First-principles data

rev-vdW-DF2 gives *MoCl5 → *MoCl4 + *Cl on Mo(110) predosed with chlorine to 8.0 atoms nm⁻² (surface cell area 1.12 nm²) (remark: the barrier may be too high, as the path starts above the reactants' lowest state; the layer rearranges into a higher form than its reference, and a lower one may exist; the barrier may be too low, as DFT didn't follow the whole path) a length of the breaking Mo-Cl bond in the transition state of 3.05 angstrom, a TS imaginary mode frequency with a frozen slab (absolute value) of 18 cm^-1, a net Bader charge of the adsorbate at the transition state of -0.90 e and a ΔE_ZPE‡ for the forward reaction of -0.01 eV.

rev-vdW-DF2 predicts that the reaction MoO2Cl* → MoO2* + Cl* on Si-terminated hexagonal MoSi2(10-11) has a length of the breaking Mo-Cl bond in the transition state of 3.30 angstrom, a TS imaginary mode frequency with a frozen slab (absolute value) of 87 cm^-1, a net Bader charge of the adsorbate at the transition state of -2.41 e and a ΔE_ZPE‡ for the forward reaction of -0.01 eV.